DFT results

Compound; Space group; System; Theory; Result
zincblende Si0.5Ge0.5; F-43m; cobalt interstitial, ordered alloy, q = 0, S = 3/2, near-T_d; HSE; "spin population summed over all Co atoms 1.96 electrons; spin population summed over all Ge atoms 0.27 electrons; spin population summed over all Si atoms 0.77 electrons"
orthorhombic Si2N2O; Cmc21; substitutional cobalt on the silicon site, spin-3/2 center with charge -2 and roughly C1 symmetry; r2SCAN on HSE06 geometries; "spin population summed over all Co atoms 2.58 electrons; spin population summed over all N atoms 0.25 electrons; spin population summed over all O atoms 0.11 electrons; spin population summed over all Si atoms 0.06 electrons"